Simulation summary

pristine Ta(110), surface Ta atom (bonded to 10 Ta, and to Ge of the adsorbate; level with the adsorbate-free surface's top heavy atom) beside reacted GeH4 (split into GeH (on Ta) and 3 × H (on Ta)), adsorption density 0.81 nm⁻² by r2SCAN on r2SCAN+rVV10 geometries (remark: other products may be lower) → Bader charge of Ta (ground state) 0.05 e, Bader charge of Ta (with the core hole, counting its charge) -0.69 e
amorphous ternary oxide containing indium and zinc in a mole ratio of 1 to 5, H atom (of a hydroxyl; nearest O at 0.989 and 1.72 Å; its O has Zn at 2.04 Å (which has 4 O), Zn at 2.06 Å (4 O), In at 2.47 Å (6 O)) at interstitial H (charge +1; as a hydroxyl; nearest metals Zn at 2.4 Å, Zn at 2.4 Å, Zn at 2.5 Å, In at 2.7 Å and Zn at 2.7 Å) by HSE06 on r2SCAN geometries (remark: such values missed their lab check, which had only other elements; a learned potential made the glass) → quadrupole coupling C_Q of ²H 0.217 MHz, field-gradient asymmetry η 0.06
rutile GeO2 (P42/mnm) with Ta on 4.17% of the Ge sites (1.5×10²¹ cm⁻³), periodic array of neutral dopants, at the undoped r2SCAN lattice, no spin-orbit coupling by r2SCAN meta-GGA (remark: not checked against measurements; dopant states pin the Fermi level, so the carrier count is an estimate) → mean energy of the lowest minority-spin Ta d level in the conduction band (above the valence band edge) 4.60 eV, bottom of the lowest minority-spin Ta d level in the conduction band (above the valence band edge) 4.43 eV, top of the lowest minority-spin Ta d level in the conduction band (above the valence band edge) 4.84 eV, filling of the lowest minority-spin Ta d level in the conduction band 0.0 %, share on Ta of the lowest minority-spin Ta d level in the conduction band 58 %
RuSi (space group Pm-3m), in uniaxial strain normal to (110), lateral lattice held by r2SCAN meta-GGA (remark: past the first instability in r2SCAN) → shortest Si-Si distance (among the unstrained crystal's neighbours, at the highest stress) 2.91 Å, longest Si-Si distance (among the unstrained crystal's neighbours, at the highest stress) 3.23 Å
wurtzite ZnO(101̄0) fluorinated to 11.9 F/nm², F atom (in F6W; bonded to W; one of 2 alike) of reacted WF6 (split into F5W (on O and Zn) and F (on Zn)), adsorption density 0.75 nm⁻² by r2SCAN on r2SCAN+rVV10 geometries (remark: the surface is metastable, as it has a lower form; other products may be lower; less sure, as electrons probably drifted into a level that the hole pulls down) → Bader charge of F (with the core hole, counting its charge) 0.07 e, adsorbate's gain of Bader electrons with the core hole (which overstates the charge transfer) 0.27
monoclinic ZrO₂, magnesium–vacancy defect pair (Mg_{Zr}–V_{O}), charge -1, spin 1/2, on the O site with 3 Zr at a mean 2.09 Å, about C1 symmetry, nucleus: Zr with 6 O at 2.04 to 2.26 Å, with the most spin by HSE06 hybrid DFT → net spin on the atom (in its Voronoi cell) 0.365 electrons, net s spin on the atom (in its PAW sphere) 0.035 electrons, net p spin on the atom (in its PAW sphere) 0.008 electrons, net d spin on the atom (in its PAW sphere) 0.158 electrons, net f spin on the atom (in its PAW sphere) 0.001 electrons
thermal ALD of RuAl on Al-terminated RuAl(100) from Ru(C6H6)(chd), then Al(CH3CH(CH2)CH3)3, doses: 10 Pa for 2 s then 100 Pa for 10 s, with 5 s purges, chd: 1,3-cyclohexadiene by a mean-field microkinetic model on optB88-vdW//rev-vdW-DF2 (worse than guessing on published processes) (remark: this model missed its lab check; growth from the precursor alone may be false; the model has no sink for the precursor's carbon, so any that stays limits growth; the cycles deposit an excess of the co-reactant's metal, off the film's composition; the co-reactant alone keeps depositing its own metal; not yet steady) → net Al growth per cycle (300 °C) 220000 atoms/nm², net Ru growth per cycle (300 °C) 0.28 atoms/nm²
the gas-phase protolysis Ta(CH3)3Cl2 + CH3OH → Ta(CH3O)(CH3)2Cl2 + CH4 by transition-state theory with Eckart tunneling on PBE0-D3(BJ)//ωB97X-D3(BJ) (remark: the same calculation in ωB97M-V missed its lab check on rates) → log10 of the rate constant in cm³ molecule⁻¹ s⁻¹ (100 °C, high-pressure limit) -18.9, log10 of the rate constant in cm³ molecule⁻¹ s⁻¹ (200 °C, high-pressure limit) -18.1, log10 of the rate constant in cm³ molecule⁻¹ s⁻¹ (300 °C, high-pressure limit) -17.5, log10 of the rate constant in cm³ molecule⁻¹ s⁻¹ (400 °C, high-pressure limit) -17.0